First-principles data

Q: What does one-shot HSE06 on r2SCAN+rVV10 orbitals and geometries give for a slab model of the orthorhombic Pca21 Hf$_{0.5}$Zr$_{0.5}$O$_{2}$ (011) surface (free-standing, 8 cation layers) (polar axis c, Hf and Zr in alternate planes, with 1 H2O taken up on each face and 1 × (H⁺ taken off on the positive face and H⁺ added on the negative face) per 37 Å² cell) (remark: not checked against measurements)?
A: The E$_{surf}$ (mean of both faces, relative to the crystal and free H2O at 0 K) is 0.77 J m-2, the E$_{rel}$ w.r.t. monoclinic P21/c bulk and H$_{2}$O(g) at 0 K is 291.1 meV per cation and the E$_{rel}$ of the parent crystal (reference: bulk monoclinic P21/c) is 66.1 meV per cation.

Q: What does one-shot HSE06 on r2SCAN+rVV10 orbitals and geometries give for a slab model of the orthorhombic Pca21 HfO$_{2}$ (110) surface (free-standing, 8 cation layers) (polar axis c, with 1 × (O replaced by 2 Cl) on each face per 36 Å² cell) (remark: not checked against measurements)?
A: The E$_{surf}$ (mean of both faces, relative to the crystal and free HCl and H2O at 0 K) is 0.54 J m-2, the formation energy relative to bulk monoclinic P21/c and gas-phase HCl and H$_{2}$O at 0 K is 226.1 meV per cation, the E$_{rel}$ of the parent crystal (reference: bulk monoclinic P21/c) is 71.9 meV per cation, the energy of the exchange reaction between the bare film and HCl, evolving H$_{2}$O, per O replaced by 2 Cl (negative if exothermic) is -2.574 eV and the change in ionization potential relative to the bare film (from the bulk VBM, averaged over both surfaces) is 2.65 eV.

Task: estimate the r2SCAN on r2SCAN+rVV10 geometries result for a free-standing (100) slab of tetragonal (P42/nmc) ZrO$_{2}$ with 10 cation layers (indexed on a 3.6 × 3.6 × 5.2 Å cell, bare) (remark: not checked against measurements; it may have no barrier to the lower form; only metastable).
Answer: E$_{surf}$ (mean of both faces) 1.61 J m-2, ΔE vs. bulk monoclinic (P21/c) 456.3 meV per cation and magnitude of the vacuum-level step across the film 0.00 eV